First-principles data

an O vacancy near the interface of HfO2/SiO2 on Si(001), 2.8 Å into the amorphous HfO2 from interface 3, the second interface of SiO2 with HfO2, at a site bonded to 4 Hf by HISS (remark: one site in one model; shallow levels aren't counted; the defect moves or rebonds away from this site; a lower structure may be missing) → stable charge state at the Si VBM 2 e, charge state of lowest formation energy at the Si conduction band minimum 0.00 e
near-interface V_O in a ZrO2/SiO2/Si(001) heterostructure, 3.7 Å deep in a-ZrO2, measured from interface 3, the 2nd SiO2/ZrO2 interface, 3-fold Zr-coordinated site by HISS (remark: one site in one model; shallow levels aren't counted; a lower structure may be missing) → stable charge state at the Si VBM 2 e, charge state of lowest formation energy at the Si conduction band minimum 0.00 e
an O vacancy near the interface of Al2O3/SiO2 on Si(001), 2.6 Å into the amorphous SiO2 from interface 4, the lower (001) face of Si against SiO2, at a site bonded to 2 Si by HISS (remark: one site in one model; shallow levels aren't counted; the defect moves or rebonds away from this site) → stable charge state at the Si VBM 2 e, charge state of lowest formation energy at the Si conduction band minimum 0.00 e